Simulation summary

| crystal | system | functional | remark | Hirshfeld spin population of Mo, N↑ − N↓ [μB] | net spin moment [μB] |
|---|---|---|---|---|---|
| one Mo atom on free-standing pristine graphene, at 2% biaxial tension | adatom at its binding site | r2SCAN+rVV10 | the spin state depends on the k-mesh | 5.30 | 6 |